{"formula": "free-standing (101)-cut membrane of rutile-structured TiO2 (P42/mnm) comprising 3 cationic layers", "case": "bare", "xc": "one-shot HSE06 on r²SCAN+rVV10 orbitals and geometries", "remark": "not checked against measurements; the k-mesh can miss a band edge", "ionization energy averaged over both surfaces [eV]": 7.49}
{"formula": "a free-standing (010) film of 4 cation layers cut from non-polar orthorhombic (Pbcn) HfO2", "case": "indexed on a 4.9 × 5.7 × 5.2 Å cell, bare", "xc": "r²SCAN+rVV10", "remark": "not checked against measurements; the k-mesh can miss a band edge", "ionization energy averaged over both surfaces [eV]": 7.32, "EA (average of both surfaces) [eV]": 2.71, "theoretical E_gap (counting any surface states) [eV]": 4.6}
{"formula": "vacuum-separated ZrO2 (011) slab containing 5 cation planes and constructed from the antipolar orthorhombic structure (space group Pbca)", "case": "indexed on a 10.1 × 5.3 × 5.1 Å cell, bare", "xc": "one-shot HSE06 on r²SCAN+rVV10 orbitals and geometries", "remark": "this method missed its lab check; the k-mesh can miss a band edge", "IE from the bulk valence band edge (two-face mean) [eV]": 7.51}
{"formula": "substrate-free Hf0.5Zr0.5O2 film with a thickness of 7 cation layers, cut parallel to the (010) plane of the polar Pca21 crystal", "case": "polar axis c, Hf and Zr in alternate planes, bare", "xc": "r²SCAN+rVV10", "remark": "not checked against measurements; the k-mesh can miss a band edge", "ionization energy of the surface with the higher vacuum level [eV]": 7.39, "IE (lower-E_vac face) [eV]": 7.32, "electron affinity Eea of the termination with the higher vacuum energy [eV]": 3.46, "electron affinity (E_vac − EC), lower-E_vac surface [eV]": 3.39, "theoretical E_gap (counting any surface states) [eV]": 3.9}
{"formula": "c-CeO2(110) (fluorite, Fm-3m, free-standing slab, 12 cation layers)", "case": "bare", "xc": "one-shot HSE06 on r²SCAN+rVV10 orbitals and geometries", "remark": "this method missed its lab check; the k-mesh can miss a band edge", "IE from the bulk valence band edge (two-face mean) [eV]": 6.03}
{"formula": "(110) slab in vacuum with 10 cation layers cleaved from bulk rock-salt MgO (space group Fm-3m)", "case": "2×2 cell, with 5 H2O taken up on each face per 50 Å² cell", "xc": "r²SCAN+rVV10", "remark": "not checked against measurements; some molecules are loosely bound and turn easily; sensitive to the arrangement of H; the k-mesh can miss a band edge", "ionization energy averaged over both surfaces [eV]": 6.70, "EA (average of both surfaces) [eV]": 1.45, "theoretical E_gap (counting any surface states) [eV]": 5.2}